Crystal	Space group	Functional	Remark	Electron band mass [m0]
AgHg2GaTe4	I-42m	HSE06	-	0.04
Ag2GaBSe4	No. 82	r2SCAN-L	-	0.13
Al2SiTe	I-42d	r2SCAN	doubtful	0.34
HgHI	No. 1	HSE06+D3(BJ)	doubtful	0.40
Mg5SSe4	No. 71	rVV10	doubtful	0.29
Ba2SrMgS4	No. 65	mTASK	doubtful	0.47
Ag2TlBiCl6	R3	SG4	-	2.00
ScInWO6	P-31c	vdW-DF3-opt1	-	1.04
Ac4SeS3Te2	No. 8	PBEsol	doubtful	0.45
Y2NBr3	No. 12	r2SCAN	-	1.38
Y2GeBrCl	C2/m	HSE06+D3(BJ)	doubtful	0.27
Sr3Al2O6	No. 139	r2SCAN+rVV10	-	0.61
K2Li2Cd2Se3S	No. 5	PBEsol	-	0.19
CaBi2O6	P-31m	PBEsol	-	0.34
Cs2Hg3Ti2S8	No. 2	r2SCAN+rVV10	-	1.72
Au2B2STe2Se	C2	revTPSS	-	0.23
Y2ScIn3Se6	No. 12	r2SCAN	doubtful	0.82
CsRb3Ca4As2Sb2	I4mm	PBEsol	-	0.22
Ba4O3F2	C2/m	PBEsol+D3	-	0.66
Ca4AsSeSCl	No. 119	r2SCAN+D3(BJ)	doubtful	0.41
In5P2Sb3	I-4m2	TASK	-	0.04
Al4Si4AsP3	No. 8	r2SCAN+D3(BJ)	doubtful	0.33
Mg2HgO3	No. 15	MVS	-	0.25
KBaSb	No. 216	HSE06	-	0.23